DFT results

[r2SCAN+rVV10] Tl2PtCl5Br [No. 107]: enthalpy of formation = -1.0 eV/atom
[r2SCAN+D3(BJ)-ATM] BeH2O2 [No. 19], As on the O site (site 2 of 2), 1 in every 16 substituted: net spin magnetisation per cell = 1 μB